Calculated properties

At the mBJ level, Rb2PbO3 [Cmc21] (-1% biaxial strain in the (001) plane) shows a computed Eg (direct) of 2.593 eV.